Simulation summary

With rev-vdW-DF2, we obtain for a parallel bilayer of CdI2-type ZnBr2 on GaSe in AbbA BcA stacking (sites lettered from the bottom, anions in capitals, strained to a common lattice) (remark: not checked against measurements) an energy of the valence band top measured from the vacuum level above of -5.915 eV and a conduction band minimum relative to the top vacuum level of -4.098 eV.
Calculations on a bilayer of GaSe-type GaInS2 (S-In-Ga-S from the bottom) on HfSe2 in AbC BccB stacking (registry given bottom first, anions in caps, strained to a shared lattice constant a) with HSE06 on r2SCAN+rVV10 geometries (remark: not checked against measurements) yield a valence band edge Ev at the zone centre relative to the vacuum above the top surface of -5.676 eV, a fraction of the VBM state localized on layer 1 from the bottom of 100 %, a fraction of the VBM state localized on layer 2 from the bottom of 0.00 %, a M-point conduction-band minimum (CBM) measured from the upper-surface vacuum level of -4.477 eV, a contribution of layer 1 from the bottom to the conduction band minimum of 99 % and a contribution of layer 2 from the bottom to the conduction band minimum of 1 %.
With rev-vdW-DF2 with spin-orbit coupling, we obtain for a bilayer of ZrSSe (Se-Zr-S from the bottom) on SnSe2 in AbC AcB stacking (sites lettered from the bottom, anions in capitals, strained to a common lattice) (remark: not checked against measurements) a valence band edge Ev at the zone centre relative to the vacuum above the top surface of -5.794 eV, a fraction of the VBM state localized on layer 1 from the bottom of 94 %, a fraction of the VBM state localized on layer 2 from the bottom of 6 %, a M-point conduction-band minimum (CBM) measured from the upper-surface vacuum level of -5.331 eV, a contribution of layer 1 from the bottom to the conduction band minimum of 38 % and a contribution of layer 2 from the bottom to the conduction band minimum of 62 %.
With LDA, we obtain for a HfSSe (S-Hf-Se from the bottom) on SnS₂ bilayer in AbC BcA stacking (registry given bottom first, anions in caps, strained to a shared lattice constant a) (remark: not checked against measurements) an energy of the valence band top measured from the vacuum level above of -5.823 eV and a conduction band minimum relative to the top vacuum level of -5.509 eV.
Calculations on a two-layer MgI₂ slab with parallel orientation and AbC-AbC stacking order (stacking listed bottom to top, anions in uppercase) with r2SCAN+rVV10 (remark: not checked against measurements) yield a valence band edge Ev at the zone centre relative to the vacuum above the top surface of -6.715 eV, a fraction of the VBM state localized on layer 1 from the bottom of 50 %, a fraction of the VBM state localized on layer 2 from the bottom of 50 %, a M-point conduction-band minimum (CBM) measured from the upper-surface vacuum level of -2.516 eV, a contribution of layer 1 from the bottom to the conduction band minimum of 50 % and a contribution of layer 2 from the bottom to the conduction band minimum of 50 %.
Calculations on a ZrSSe/GaSe van der Waals bilayer in AbbA CaB stacking, upper ZrSSe layer with S facing GaSe, Se facing vacuum and Zr in between (registry given bottom first, anions in caps, strained to a shared lattice constant a) with r2SCAN+rVV10 (remark: not checked against measurements) yield a VBM relative to the vacuum level above (at 0.18 of the way from Γ to K) of -6.055 eV, a fraction of the VBM state localized on layer 1 from the bottom of 89 %, a fraction of the VBM state localized on layer 2 from the bottom of 11 %, a M-point conduction-band minimum (CBM) measured from the upper-surface vacuum level of -5.216 eV, a contribution of layer 1 from the bottom to the conduction band minimum of 1 % and a contribution of layer 2 from the bottom to the conduction band minimum of 99 %.
Calculations on a bilayer of GaSe-type Ga2SSe (S-Ga-Ga-Se from the bottom) on H-MoTe2 in AbA BaaB stacking (sites lettered from the bottom, anions in capitals, strained to a common lattice) with r2SCAN+rVV10 (remark: not checked against measurements) yield a VBM at K relative to the vacuum level above of -4.926 eV, a fraction of the VBM state localized on layer 1 from the bottom of 100 %, a fraction of the VBM state localized on layer 2 from the bottom of 0.00 %, a conduction band minimum at K relative to the top vacuum level of -3.881 eV, a contribution of layer 1 from the bottom to the conduction band minimum of 100 % and a contribution of layer 2 from the bottom to the conduction band minimum of 0.00 %.
With r²SCAN, we obtain for an α-In2Se3-type monolayer of Al2SeTe2 (Se-Al-Te-Al-Te from the bottom) (relaxed from a polar start, fourfold metal below and sixfold above) (remark: not checked against measurements; another form is lower than the polar one) an energy of the valence band top measured from the vacuum level above of -5.564 eV and a conduction band minimum relative to the top vacuum level of -5.020 eV.
Calculations on a bilayer of GaSe-type Ga2SSe (S-Ga-Ga-Se from the bottom) on GaS in AbbA BccB stacking (sites lettered from the bottom, anions in capitals, strained to a common lattice) with HSE06 on r2SCAN+rVV10 geometries (remark: not checked against measurements) yield a VBM relative to the vacuum level above (at 0.14 of the way from Γ to K) of -6.220 eV, a fraction of the VBM state localized on layer 1 from the bottom of 51 %, a fraction of the VBM state localized on layer 2 from the bottom of 49 %, a M-point conduction-band minimum (CBM) measured from the upper-surface vacuum level of -3.464 eV, a contribution of layer 1 from the bottom to the conduction band minimum of 58 % and a contribution of layer 2 from the bottom to the conduction band minimum of 42 %.
With r2SCAN+rVV10, we obtain for GaSe-prototype InS (one layer) over a polar α-In₂Se₃-prototype In₂S₃ monolayer (with 1×1 on 1×1 cells and the polar layer strained to fit, dipole of the polar layer oriented away from GaSe-type InS, placed on its sixfold side) (remark: not checked against measurements) a VBM relative to the vacuum level above (at 0.29 of the way from Γ to K) of -6.563 eV, a fraction of the VBM state localized on layer 1 from the bottom of 11 %, a fraction of the VBM state localized on layer 2 from the bottom of 89 %, a CBM energy at the Γ point referenced to the top-surface vacuum level of -5.672 eV, a contribution of layer 1 from the bottom to the conduction band minimum of 95 % and a contribution of layer 2 from the bottom to the conduction band minimum of 5 %.
Calculations on a 3-layer stack of α-In2Se3-type Ga2Se3 (fourfold side down) in AbBcA BaAcB AbBcA stacking (stacking listed bottom to top, anions in uppercase) with rev-vdW-DF2 with spin-orbit coupling (remark: not checked against measurements; rough, as the gap is nearly or fully closed) yield a valence band maximum at 0.29 of the way from Γ to M relative to the upper vacuum level of -6.168 eV, a fraction of the VBM state localized on layer 1 from the bottom of 0.00 %, a fraction of the VBM state localized on layer 2 from the bottom of 0.00 %, a fraction of the VBM state localized on layer 3 from the bottom of 100 %, an EC − E_vac,top at 0.04 of the Γ→K path of -6.239 eV and a contribution of layer 1 from the bottom to the conduction band minimum of 3 %.
With LDA, we obtain for a bilayer of H-MoSTe (S-Mo-Te from the bottom) in AbA CbC stacking (stacking listed bottom to top, anions in uppercase) (remark: not checked against measurements; rough, as the gap is nearly or fully closed) an energy of the valence band top measured from the vacuum level above of -3.680 eV and a conduction band minimum relative to the top vacuum level of -3.547 eV.
Calculations on the PtS₂(1L)/Al₂Te₃(1L) stack (polar Al₂Te₃, α-In₂Se₃ prototype) (2×2 overlayer on a (√3×√3)R30° polar substrate strained to fit, tetrahedral side up, substrate P↑ (toward PtS₂)) with r2SCAN+rVV10 (remark: not checked against measurements; rough, as the gap is nearly or fully closed) yield a valence band maximum relative to the vacuum above (at 0.40 of the way from Γ to K in the supercell's folded zone) of -4.657 eV, a fraction of the VBM state localized on layer 1 from the bottom of 100 %, a fraction of the VBM state localized on layer 2 from the bottom of 0.00 %, a conduction band minimum relative to the vacuum above (at 0.92 of the way from Γ to M in the supercell's folded zone) of -4.640 eV, a contribution of layer 1 from the bottom to the conduction band minimum of 2 % and a contribution of layer 2 from the bottom to the conduction band minimum of 98 %.
With HSE06 on r2SCAN+rVV10 geometries, we obtain for PtSSe/PtSe₂ heterobilayer (top/bottom) in AbC/AcB stacking, upper layer Se-Pt-S bottom to top (registry given bottom first, anions in caps, strained to a shared lattice constant a) (remark: not checked against measurements) a VBM relative to the vacuum level above (at 0.24 of the way from Γ to K) of -6.422 eV, a fraction of the VBM state localized on layer 1 from the bottom of 57 %, a fraction of the VBM state localized on layer 2 from the bottom of 43 %, an EC − E_vac (vacuum above, CBM at k = Γ + 0.50(M − Γ)) of -4.968 eV, a contribution of layer 1 from the bottom to the conduction band minimum of 52 % and a contribution of layer 2 from the bottom to the conduction band minimum of 48 %.
With r2SCAN+rVV10, we obtain for an α-In₂Se₃-type monolayer of In₂Se₂Te (Se-In-Te-In-Se from the bottom) (geometry optimized from a polar guess, CN 4 metal at the bottom and CN 6 metal at the top) (remark: not checked against measurements; another form is lower than the polar one) a valence band edge Ev at the zone centre relative to the vacuum above the top surface of -5.885 eV and a CBM energy at the Γ point referenced to the top-surface vacuum level of -5.587 eV.
With LDA, we obtain for monolayer PtSSe on monolayer HfS₂, Se-Pt-S from the bottom, in AbC AbC stacking (registry given bottom first, anions in caps, strained to a shared lattice constant a) (remark: not checked against measurements) an energy of the valence band top measured from the vacuum level above of -6.500 eV and a conduction band minimum relative to the top vacuum level of -6.111 eV.